Calculated properties

Compound & Symmetry & Theory & Average bond length from Ge to its 4 closest atoms [Å] \\
\hline
Si2GeO6 & C222 & DFT-PBEsol & 1.731 \\